First-principles data

Within HSE06, Ga18 Hf1 Lu17 N1 O53 [No. 156] is found to have a calculated energy band gap of 3.46 eV.
CaNd2Os3Si9 [Cmmm] was studied in r2SCAN (remark: 4f moments left out), where its net spin moment equals 0.00 μB/atom.
Within r2SCAN+rVV10, RbKBa3Hf2O5ClF5 [P4/nmm] is found to have a mean atomic volume of 17.5 Å^3/atom.
Bi1 Lu1 O2 [No. 166] was studied in HSE06 with spin-orbit coupling, where its HSE06 energy gap without minus with spin-orbit interaction equals 0.00 eV.
Within r2SCAN, the Be7 Pt1 Te32 Zn24(4 0 1) surface [No. 5] is found to have a surface energy of 0.32 J m⁻².
the Al4 Fe3 Ni1(1 0 1) surface [No. 51] was studied in r2SCAN, where its surface energy equals 2.22 J m⁻².
NaGaSe2 [Pna21] was studied in r2SCAN+rVV10, where its calculated lowest direct bandgap equals 2.45 eV.
Within r2SCAN+rVV10, L12-ordered Cu<sub>3</sub>Ag is found to have a compression modulus of 151 GPa.
Ba6 Cs1 O18 Ru5 [No. 164] was studied in r2SCAN+rVV10, where its mean atomic volume equals 15.6 Å^3/atom.
CaIn2S4 [Fddd] was studied in HSE06, where its calculated lowest direct bandgap equals 3.24 eV. In experiments on CaIn2S4 (Fd-3m), the band gap is 1.98 eV.
Bi1 Ge1 I1 Se2 [No. 12] was studied in HSE06, where its calculated energy band gap equals 0.90 eV.
B9 Mn8 Si2 V1 [No. 63] was studied in r2SCAN, where its theoretical density equals 6.16 g cm⁻³, its decomposition energy (negative if stable) equals 25 meV/atom and its total density of states (TDOS) at E<sub>F</sub> equals 0.22 per eV per atom.
Within r2SCAN, the ordered GeTe<sub>0.4</sub>S<sub>1.6</sub>(1 0 0) surface [No. 82] is found to have a surface energy of 0.41 J m⁻².
Ga2 Hf1 S2 Se2 [No. 160] was studied in r2SCAN, where its theoretical density equals 5.19 g cm⁻³, its decomposition energy (negative if stable) equals 6 meV/atom and its atomisation energy per atom equals 4.45 eV/atom.
Ir3 Pt3 Ta1 Ti1 [No. 166] was studied in PBEsol, where its G equals 172 GPa and its Young's modulus equals 436 GPa.
Within r2SCAN, Ba5 Hf1 In3 O18 Ta3 [No. 12] is found to have a net spin moment of 0.00 μB/atom.
cubic Laves phase SrAl<sub>2</sub> was studied in r2SCAN, where its signed spin polarisation of the current (majority +, minority −) equals 0.00 %, its smallest principal value of the plasma frequency tensor equals 5.39 eV, its ħω_p (largest principal component) equals 5.39 eV, its ρ<sub>0λ</sub> equals 13.4 10⁻¹⁶ Ω m², its ρλ along the best axis equals 13.4 10⁻¹⁶ Ω m² and its resistivity × electron MFP, worst axis equals 13.4 10⁻¹⁶ Ω m².
Within HSE06, ZnSnF6 [R-3] is found to have a calculated lowest direct bandgap of 6.36 eV.
Within r2SCAN, Ga1 Li1 N4 Sr2 Zn2 [No. 11] is found to have a G of 80 GPa and a Young's modulus of 194 GPa.
Within r2SCAN, the (0001) surface of AgNb3S6 [P63/mcm] (remark: on (0001), nearest to Ag and S) is found to have a H<sub>2</sub> dissociation barrier starting from the gas-phase molecule at the r2SCAN level of 0.99 eV, a kinetic barrier to dissociation of surface-bound H<sub>2</sub> with the r2SCAN meta-GGA of 1.34 eV, a transition-state energy E<sub>TS</sub> for dissociative adsorption of H<sub>2</sub> (r²SCAN) of 0.99 eV and a r2SCAN final-state (FS) energy of H<sub>2</sub> split into neighbouring adsorbates of 0.98 eV.
the L12 Cu<sub>3</sub>Au(1 1 1) surface was studied in r2SCAN, where its surface energy equals 1.33 J m⁻².
Within r2SCAN, Bi1 Li1 Mo1 O6 Sr1 [No. 11] is found to have a theoretical density of 5.07 g cm⁻³, a decomposition energy (negative if stable) of 48 meV/atom and an atomisation energy per atom of 5.09 eV/atom.
Mn1 Mo1 N2 [No. 194] was studied in r2SCAN, where its ΔH<sub>f</sub> equals -0.65 eV/atom.
Cs3 F5 Sn1 [No. 72] was studied in r2SCAN, where its calculated energy band gap equals 2.49 eV.